First-principles data

r²SCAN gives Nb at the Bi position in La$_2$BiO$_2$ (space group #139) (1 in 5) an average distance from the dopant site to its 20 nearest neighbors of 3.878 angstrom and a change in cell volume per atom of 5.424 %.